Computed values

PbGe3S4, free-standing 2D crystal by SevenNet-l3i5 (machine-learned potential) (remark: doubtful: the cell and its end members may not have kept one structure) => energy of mixing from PbS and GeS as such sheets 21.33 meV/atom